Computed values

Formula & Symmetry & Functional & Shear elastic modulus [GPa] & Tensile modulus [GPa] & expt. \\
\hline
ScPtP & Pnma & r2SCAN meta-GGA & 69 & 179 & - \\
barium digermanate (BaGe₂O₅) & Cmce & r2SCAN meta-GGA & 63 & 159 & - \\
Ba3Pd2Bi7 & Cmmm & r²SCAN+rVV10 & 13 & 36 & - \\
orthorhombic strontium plumbate & Pnma & r²SCAN+rVV10 & 58 & 151 & - \\
GdIrIn & P-62m & r²SCAN+rVV10 & 40 & 108 & - \\
SrCu5Al7 & Imm2 & r2SCAN meta-GGA & 75 & 182 & - \\
Ti₆ON₂ & P3̄1m & r2SCAN meta-GGA & 104 & 265 & - \\
6H-perovskite LiBa₃Ir₂O₉ & - & DFT (PBEsol) & 36 & 96 & - \\
W₂Co₂₁B₆ & Fm3̄m & r2SCAN meta-GGA & 118 & 305 & - \\
HoTl & Pm3̄m & r2SCAN meta-GGA & 19 & 53 & - \\
Lu₂Ni₂Hg & Cmmm & r2SCAN meta-GGA & 37 & 98 & - \\
LaPdSn & P-62m & r2SCAN meta-GGA & 41 & 107 & - \\
Zr₆Co₂₃ & Fm3̄m & r²SCAN+rVV10 & 91 & 234 & - \\
UFe2SiC & Cmcm & r2SCAN meta-GGA & 70 & 181 & - \\
PbY₂O₂ & I4/mmm & r²SCAN+rVV10 & 36 & 91 & - \\
Ni₈Sn₇V(BO₃)₁₆ & R3̄ & r²SCAN+U & 92 & 235 & - \\
Na₂AuSb₂ & C2/m & r²SCAN+rVV10 & 17 & 45 & - \\
LuThNi₁₀ & Pmmm & r2SCAN meta-GGA & 74 & 195 & - \\
V4Ga2N & I41/amd & r2SCAN meta-GGA & 90 & 227 & - \\
NbSi & Cmcm & r²SCAN+rVV10 & 109 & 276 & - \\
potassium plumbate (K₂PbO₃) & Cmc2₁ & r2SCAN meta-GGA & 19 & 50 & - \\
YMg2Cu9 & P63/mmc & r2SCAN meta-GGA & 47 & 123 & - \\
Sr₃Al₃N₅ & P1̄ & r2SCAN meta-GGA & 57 & 147 & - \\
YSbSe₃ & Pnma & r²SCAN+rVV10 & 23 & 58 & - \\
cubic SZO & Pm3̄m & r2SCAN meta-GGA & 98 & 245 & SrZrO3 (perovskite, Pnma): Young's modulus = 170 GPa \\
Gd₂Sn & P6₃/mmc & r2SCAN meta-GGA & 34 & 86 & - \\
Ta₂V₃Ru & P3̄m1 & r²SCAN+rVV10 & 45 & 126 & - \\
rubidium tetrathiomolybdate (Rb₂MoS₄) & Pnma & r2SCAN meta-GGA & 9 & 22 & - \\
Cr2GaC & P63/mmc & r2SCAN meta-GGA & 95 & 234 & - \\
NaSrAu2In2 & Pmn21 & r2SCAN meta-GGA & 18 & 49 & - \\
CsRh₂As₂ & I4/mmm & r2SCAN meta-GGA & 35 & 85 & - \\
Cu₇Au & Fm3̄m & r2SCAN meta-GGA & 54 & 146 & - \\